Formula; Symmetry; Case; Method; Theoretical smallest direct gap [eV]
HfPd2Se6; C2/m; +2% biaxial strain in the (010) plane, other dimensions held; HISS; 1.258
MgCdZnHgSe4; Pmm2; -; PBEsol; 0.473
C24H20Si; P-42_1c; -; HSE06+D3; 5.173
CuH3NBr; P2_1; -; PBEsol; 1.308